Simulation summary

[DFT-r2SCAN] InAu3Sc2 (space group P-3m1): lattice constant a = 4.760 Å, lattice constant c = 11.82 Å, density = 11.39 g/cm³, mean distance to the nearest neighbour = 2.858 Å, shortest distance between two atoms = 2.803 Å